Ruddlesden–Popper Sr3V2O7 [I4/mmm], -2% uniaxial strain along [001] | PBEsol | density of states within about 0.4 eV of the Fermi level 0.308 states/eV per atom | energy relative to the unstrained cell 4.131 meV/atom | uniaxial stress, positive in tension -4.960 GPa
ordered InP₀.₅Sb₀.₅ [P3m1, trigonal], ordered, space group P3m1, 38% unlike pairs | PBE+D3(BJ) (remark: doubtful: it includes the strain energy of another functional's geometry) | energy relative to the P3m1 order with 25% unlike pairs 1.995 meV/atom
Pb₂NaCsCl₆ [P4/mmm, tetragonal] | HSE06@PBE | calculated smallest direct gap 2.540 eV
ordered Ge₀.₁Si₀.₉ [R3m, rhombohedral], with the lattice vectors of SnSi₉ | HSE06 | calculated band gap 1.17 eV
CuAlTi2O6 [R3], -1.5% biaxial strain in the (0001) plane | r2SCAN (remark: doubtful) | mean electronic relative permittivity 8.469 | long-wavelength refractive index (mean over directions) 2.910
PbSnS2 [R3m], on the lattice of PbHgS2 | LDA | mean distance to the nearest neighbour 2.642 Å | mean distance from the Sn site to its 4 nearest neighbours 2.626 Å
PbPd₂Y₂ [P4/mbm, tetragonal] | PET-OMat-S (machine-learned potential) | formation energy -0.85 eV per atom
ordered Hf₀.₇₅Ti₀.₂₅S₂, nanosheet | PBEsol | lattice constant a 3.548 Å | lattice constant b 12.26 Å | mean distance to the nearest neighbour 2.479 Å | height between the outermost atoms 2.956 Å | shortest distance from Hf to its first shell of neighbours 2.501 Å | longest distance from Hf to its first shell of neighbours 2.540 Å
WNbS₄ [P6̄m2, hexagonal], with the lattice vectors of NbWSe₄ | optB88-vdW | density of states within about 0.2 eV of the Fermi level 0.519 states/eV per atom
SnPI [Cm, monoclinic] | PET-MAD-S 1.6+D3(BJ) (machine-learned potential) | formation energy -0.09 eV per atom
GaInSeTe [P6̄m2, hexagonal] | PET-OMat-S+D3(BJ) (machine-learned potential) | lowest optical phonon at the zone centre (negative if imaginary) 17.45 cm⁻¹
HfS₃, nanosheet | PBEsol | lowest optical phonon at the zone centre (negative if imaginary) 63.36 cm⁻¹
In₂ScBN₄ [C2/m, monoclinic] | r2SCAN | density 6.434 g/cm³ | mean distance to the nearest neighbour 2.057 Å | lattice constant a 10.51 Å | lattice constant b 2.978 Å | lattice constant c 5.677 Å | β of the conventional cell 97.53 °
Ba2ZrTiO6 [P4/mmm], +3% biaxial strain in the (100) plane | LDA (remark: doubtful) | hole mass (harmonic mean over directions) 1.257 m_e
ordered Ge₁.₅Si₀.₅C [P3m1, trigonal] | r2SCAN+rVV10 | density of states within about 0.2 eV of the Fermi level 0.258 states/eV per atom
TaS₂, nanosheet | PBEsol | density of states within about 0.2 eV of the Fermi level 0.723 states/eV per atom
CoRhFe₂ [Cmmm, orthorhombic], +0.5% biaxial strain parallel to (100) | PW91 | magnetic moment 2.09 μB per atom
SnTaCa₂O₆ [P4/mmm, tetragonal] | LDA | volume 12.7 Å³ per atom
Co₂LaAs₂ [I4/mmm, tetragonal], with the lattice vectors of LaPd₂As₂ | PBEsol | density of states within about 0.2 eV of the Fermi level 0.684 states/eV per atom | spin polarisation near the Fermi level -14.65 % | largest spin moment on one atom 0.979 μB
PdRuGe [P4/nmm, tetragonal] | MACE-MPA-0 (machine-learned potential) | formation energy -0.17 eV per atom
Si₂CGe [P3m1, trigonal], +0.5% biaxial strain parallel to (0001) | PBEsol | volume 15.2 Å³ per atom
MoWS₂Te₂ [P3m1, trigonal] | rev-vdW-DF2 | volume 21.5 Å³ per atom
YCI, sheet | PBE | work function 4.42 eV
ordered In₀.₅Ga₁.₅O₃ [Cm, monoclinic] | PBE | calculated band gap 1.54 eV; vs experimental value: In0.5Ga1.5O3 (alloy): band gap = 4.55 eV (PLD film)